{"compound": "HfPtSe2Te2", "space_group": "P-3m1, No. 164", "system": "tellurium-site iodine (I_Te), 1/8 substitution", "method": "HSEsol", "density of states within about 0.4 eV of the Fermi energy [states/eV per atom]": 0.217}